Computed values

[r²SCAN] P at the fcc Cu Σ17(410)[001] symmetric tilt grain boundary, area per solute atom of 0.79 nm² (remark: not checked against measurements): free-surface segregation energy from a substitutional site in bulk Cu (negative if bound) (solute left where the cleavage finds it) = -1.59 eV
[r²SCAN] S at the coincidence interface of Cu(111) with Ti-terminated TiN(111), one solute atom per 0.66 nm², matched at 4:3 surface cells, rotated by 30°, TiN strained by -2.4% and -2.4% (remark: not checked against measurements; an idealized interface, with no sites tried inside the TiN; the conductor would break within itself first): free-surface segregation energy from a substitutional site in bulk Cu (negative if bound) (solute on the TiN fracture surface) = -4.32 eV
[r²SCAN] Ta at the coincidence-lattice interface between Cu(111) and Si-terminated 3C-SiC(111), 0.72 nm² of interface per solute atom, surface cell ratio 13:9, relative rotation 13.9°, residual SiC strain -1.4% / -1.4% (remark: not checked against measurements; an idealized interface, with no sites tried inside the SiC; the conductor would break within itself first; includes a transfer of charge that parted faces wouldn't have): free-surface segregation energy from a substitutional site in bulk Cu (negative if bound) (solute on the SiC fracture surface) = 0.29 eV
[r²SCAN] Sn at the coincidence interface of Cu(111) with N-terminated WC-type TaN(0001), one solute atom per 0.66 nm², matched at 4:3 surface cells, rotated by 30°, TaN strained by -0.6% and -0.6% (remark: not checked against measurements; an idealized interface, with no sites tried inside the TaN; may not be fully relaxed; the fracture surfaces are metastable): free-surface segregation energy from a substitutional site in bulk Cu (negative if bound) (solute on the Cu fracture surface) = -1.50 eV